TiCuAl [I4mm], neutral Cu vacancy, 27-atom cell by r2SCAN → mean outward NN displacement Δr around the defect -0.003 Å, largest displacement magnitude among host-lattice atoms 0.086 Å
In5Ga3As4Sb4 [P1], neutral Ga-on-In antisite (site 2 of 5), 32-atom cell by r2SCAN → mean outward NN displacement Δr around the defect -0.120 Å, largest displacement magnitude among host-lattice atoms 0.130 Å
Mg1 O6 Rh1 Sr2 [No. 87], neutral O vacancy (4-fold site), 30-atom host supercell by r2SCAN (remark: not the ground state) → mean outward NN displacement Δr around the defect 0.145 Å, largest displacement magnitude among host-lattice atoms 0.396 Å
Al6 Ga2 N7 P1 [No. 156], neutral Al vacancy (site 5 of 6), 48-atom host supercell by r2SCAN → mean outward NN displacement Δr around the defect -0.134 Å, largest displacement magnitude among host-lattice atoms 2.133 Å
CdZn4Se2Te3 [Cm], neutral Se vacancy (next to 2 Cd and 2 Zn), 30-atom cell by PBEsol → mean outward NN displacement Δr around the defect -0.324 Å, largest displacement magnitude among host-lattice atoms 0.809 Å
La3 Pd12 Sc1 [No. 123], neutral Pd vacancy (site 5 of 5), 32-atom host supercell by r2SCAN → mean outward NN displacement Δr around the defect -0.027 Å, largest displacement magnitude among host-lattice atoms 0.114 Å
cobalt cyanamide [No. 194], neutral C-on-N antisite, 32-atom host supercell by r2SCAN → mean outward NN displacement Δr around the defect 0.046 Å, largest displacement magnitude among host-lattice atoms 0.057 Å
Be1 Br3 Cs1 [No. 160], neutral Cs vacancy, 35-atom host supercell by PBEsol → mean outward NN displacement Δr around the defect 0.069 Å, largest displacement magnitude among host-lattice atoms 0.189 Å
monoclinic lanthanum(III) phosphate, neutral O vacancy (site 3 of 4), 24-atom host supercell by r2SCAN → mean outward NN displacement Δr around the defect -0.248 Å, largest displacement magnitude among host-lattice atoms 0.254 Å
Al3 Hf1 Ni4 [No. 123], neutral Al-on-Hf antisite, 32-atom host supercell by r2SCAN → mean outward NN displacement Δr around the defect -0.060 Å, largest displacement magnitude among host-lattice atoms 0.063 Å
As5 Au1 Sr8 [No. 82], neutral Sr vacancy (site 2 of 2), 28-atom host supercell by r2SCAN → mean outward NN displacement Δr around the defect -0.035 Å, largest displacement magnitude among host-lattice atoms 1.425 Å
calcium nitride chloride [No. 194], neutral Cl vacancy, 32-atom host supercell by r2SCAN → mean outward NN displacement Δr around the defect -0.012 Å, largest displacement magnitude among host-lattice atoms 0.013 Å
YAuBi2 [C2/m], neutral Au vacancy, 32-atom cell by r2SCAN → mean outward NN displacement Δr around the defect -0.045 Å, largest displacement magnitude among host-lattice atoms 0.166 Å
In2Ga2PAs3 [P3m1], neutral In vacancy (next to 4 As), 32-atom cell by r2SCAN → mean outward NN displacement Δr around the defect -0.311 Å, largest displacement magnitude among host-lattice atoms 0.352 Å
MgLa2CBi [P4/mmm], neutral C-on-Bi antisite, 40-atom cell by r2SCAN → mean outward NN displacement Δr around the defect -0.151 Å, largest displacement magnitude among host-lattice atoms 0.342 Å
Ge3 P1 S4 Y8 [No. 166], neutral S-on-Ge antisite, 32-atom host supercell by r2SCAN → mean outward NN displacement Δr around the defect 0.013 Å, largest displacement magnitude among host-lattice atoms 0.040 Å
CsRbSb2S4 [C2], neutral Cs vacancy, 32-atom cell by r2SCAN → mean outward NN displacement Δr around the defect 0.027 Å, largest displacement magnitude among host-lattice atoms 0.262 Å
Rh7 W1 [No. 225], neutral Rh vacancy (next to 12 Rh), 32-atom host supercell by r2SCAN → mean outward NN displacement Δr around the defect -0.008 Å, largest displacement magnitude among host-lattice atoms 0.008 Å
Cd1 Mg1 Se3 Zn1 [No. 156], neutral Mg vacancy (site 2 of 2), 48-atom host supercell by r2SCAN → mean outward NN displacement Δr around the defect -0.111 Å, largest displacement magnitude among host-lattice atoms 0.290 Å
Bi2 Mn2 Ra1 [No. 139], neutral Bi-on-Mn antisite, 25-atom host supercell by PBEsol → mean outward NN displacement Δr around the defect 0.316 Å, largest displacement magnitude among host-lattice atoms 0.330 Å
Bi1 Ti3 [No. 5], neutral Bi vacancy, 32-atom host supercell by r2SCAN → mean outward NN displacement Δr around the defect -0.427 Å, largest displacement magnitude among host-lattice atoms 1.354 Å
Ag1 In1 O5 Se1 [No. 15], neutral O vacancy (3-fold site), 32-atom host supercell by r2SCAN → mean outward NN displacement Δr around the defect -0.385 Å, largest displacement magnitude among host-lattice atoms 0.982 Å
Co5 Pt2 Rh1 [No. 139], neutral Rh-on-Co antisite (next to 8 Co and 4 Pt), 32-atom host supercell by r2SCAN → mean outward NN displacement Δr around the defect 0.034 Å, largest displacement magnitude among host-lattice atoms 0.049 Å
Mo1 Ta2 W1 [No. 225], neutral W-on-Mo antisite, 32-atom host supercell by r2SCAN → mean outward NN displacement Δr around the defect 0.007 Å, largest displacement magnitude among host-lattice atoms 0.008 Å
Al4 Mn1 Ru5 [No. 123], neutral Mn-on-Al antisite (site 2 of 2), 40-atom host supercell by r2SCAN → mean outward NN displacement Δr around the defect -0.004 Å, largest displacement magnitude among host-lattice atoms 0.030 Å
Ag1 Al6 Cu2 Ni1 [No. 8], neutral Ag-on-Al antisite (site 3 of 6), 30-atom host supercell by r2SCAN → mean outward NN displacement Δr around the defect 0.034 Å, largest displacement magnitude among host-lattice atoms 0.178 Å
Ir6 Ni1 Ru1 [No. 123], neutral Ir-on-Ni antisite, 32-atom host supercell by r2SCAN → mean outward NN displacement Δr around the defect 0.008 Å, largest displacement magnitude among host-lattice atoms 0.016 Å
Bi1 Cu1 Mo2 O8 [No. 1], neutral Bi-on-Mo antisite (5-fold site), 36-atom host supercell by r2SCAN → mean outward NN displacement Δr around the defect 0.347 Å, largest displacement magnitude among host-lattice atoms 1.006 Å
Ag5 Al1 Au2 [No. 55], neutral Ag-on-Al antisite, 32-atom host supercell by r2SCAN → mean outward NN displacement Δr around the defect 0.030 Å, largest displacement magnitude among host-lattice atoms 0.146 Å
Ag12 Au1 Sn3 [No. 38], neutral Ag vacancy (site 2 of 7), 32-atom host supercell by r2SCAN → mean outward NN displacement Δr around the defect -0.040 Å, largest displacement magnitude among host-lattice atoms 0.074 Å
BiAs3 [R-3m], neutral Bi vacancy, 32-atom cell by PBEsol → mean outward NN displacement Δr around the defect -0.067 Å, largest displacement magnitude among host-lattice atoms 0.120 Å
Cu1 Ga6 Sr1 [No. 123], neutral Ga vacancy (next to 2 Cu and 3 Ga), 32-atom host supercell by r2SCAN → mean outward NN displacement Δr around the defect -0.078 Å, largest displacement magnitude among host-lattice atoms 0.203 Å